First-principles data

Task: estimate the r2SCAN meta-GGA result for Co$_2$PdSn$_4$ in R$\bar{3}$m (+0.75% biaxial strain in the (0001) plane).
Answer: a 4.112 Å, lattice parameter c 27.18 Å, crystallographic density D$_x$ 8.751 g cm⁻³, ⟨d$_{NN}$⟩ 2.614 Å, shortest bond length from Pd to its first coordination sphere 2.670 Å and longest Pd bond length in the first coordination shell 2.773 Å